{"compound": "free-standing HfO2 slab (parent phase: polar orthorhombic Pca21, orientation: (111), cation layers: 6)", "system": "polar axis [001], (1×2) surface cell of 90 Å² with 2 × (OH⁻ adsorbed on the P+ surface, H⁺ on the P− surface) and 2 Al_Hf + 1 V_O, dopants at the slab center", "method": "one-shot HSE06 on r2SCAN+rVV10 orbitals and geometries", "remark": "not checked against measurements", "solution energy (taking up corundum and giving off monoclinic HfO2) [eV per Al]": 1.571}